Simulation summary

| Formula | Space group | Method | Result |
|---|---|---|---|
| MnAu$_2$Sn | Fm$\bar{3}$m | LDA | net spin moment 1.0 Bohr magnetons per atom |
| Li$_2$BaNb$_2$O$_7$ | I4/mmm | r2SCANh | computed smallest direct gap 3.196 eV |